Computed values

Q: What does r2SCAN meta-GGA give for the largely disordered IrLu–HfO$_{2}$ interface (remark: a learned potential made the glass)?
A: The vacuum work function of the separated metal slab is 3.045 eV and the rigid work of separation is 4.266 J m-2.

Task: estimate the r2SCAN meta-GGA result for the GaNi–HfO$_{2}$ interface (remark: a learned potential made the glass).
Answer: vacuum work function of the separated metal slab 4.381 eV and rigid work of separation 0.968 J m-2

Q: What does r2SCAN meta-GGA give for the crystalline Nb$_{3}$Ru–ZrO$_{2}$ interface, interfacial oxygen 4.5 nm⁻² (remark: a learned potential made the glass)?
A: The vacuum work function of the separated metal slab is 4.925 eV and the rigid work of separation is 3.388 J m-2.

Task: estimate the r2SCAN meta-GGA result for the crystalline ZrN–HfSiO$_{4}$ interface, interfacial oxygen 4.5 nm⁻² (remark: a learned potential made the glass).
Answer: vacuum work function of the separated metal slab 4.375 eV

Task: estimate the r2SCAN meta-GGA result for the BeZr–HfO$_{2}$ interface (remark: a learned potential made the glass).
Answer: vacuum work function of the separated metal slab 3.523 eV and rigid work of separation 3.601 J m-2

Q: What does r2SCAN meta-GGA give for the crystalline TaTiN$_{2}$–HfO$_{2}$ interface, interfacial oxygen 4.5 nm⁻² (remark: a learned potential made the glass)?
A: The vacuum work function of the separated metal slab is 6.129 eV.

Q: What does r2SCAN meta-GGA give for the crystalline HfC–HfO$_{2}$ interface, interfacial oxygen 4.5 nm⁻² (remark: a learned potential made the glass)?
A: The vacuum work function of the separated metal slab is 4.892 eV.

Q: What does r2SCAN meta-GGA give for crystalline HfZrC2 on amorphous HfSiO4 (remark: a learned potential made the glass)?
A: The vacuum work function of the separated metal slab is 3.991 eV and the rigid work of separation is 1.195 J m-2.

Task: estimate the r2SCAN meta-GGA result for La3Tc on amorphous Al2O3 (remark: a learned potential made the glass).
Answer: vacuum work function of the separated metal slab 2.656 eV

Q: What does r2SCAN meta-GGA give for the crystalline Mo$_{3}$YN$_{4}$–HfO$_{2}$ interface, interfacial oxygen 7 nm⁻² (remark: a learned potential made the glass)?
A: The vacuum work function of the separated metal slab is 3.718 eV.

Q: What does r2SCAN meta-GGA give for the largely disordered Ca$_{3}$Ba–HfO$_{2}$ interface, interfacial oxygen 2 nm⁻² (remark: a learned potential made the glass)?
A: The vacuum work function of the separated metal slab is 2.781 eV and the rigid work of separation is 2.835 J m-2.

Task: estimate the r2SCAN meta-GGA result for IrSi3 on amorphous ZrO2 (remark: a learned potential made the glass).
Answer: vacuum work function of the separated metal slab 4.670 eV and rigid work of separation 2.202 J m-2

Task: estimate the r2SCAN meta-GGA result for the largely disordered W$_{3}$Y–Al$_{2}$O$_{3}$ interface, interfacial oxygen 4.5 nm⁻² (remark: a learned potential made the glass).
Answer: vacuum work function of the separated metal slab 3.311 eV

Task: estimate the r2SCAN meta-GGA result for crystalline Ti3ZrC4 on amorphous ZrO2 (remark: a learned potential made the glass).
Answer: vacuum work function of the separated metal slab 4.133 eV and rigid work of separation 1.701 J m-2

Q: What does r2SCAN meta-GGA give for Cr3Mo on amorphous ZrO2 (remark: a learned potential made the glass)?
A: The vacuum work function of the separated metal slab is 4.068 eV and the rigid work of separation is 3.139 J m-2.

Q: What does r2SCAN meta-GGA give for Be3W on amorphous HfO2 (remark: a learned potential made the glass)?
A: The vacuum work function of the separated metal slab is 4.096 eV and the rigid work of separation is 3.426 J m-2.